HSE06 (on a learned potential's structures, which DFT didn't relax again where its forces were small, with any size correction from that potential's own relaxations, and in HSE06's lattice) predicts that LaPaO4 in I41/amd (ion: O, by: vacancy, directions: 3) has an activation energy for oxygen migration in all three dimensions by the vacancy mechanism, calculated with HSE06 of 0.38 eV.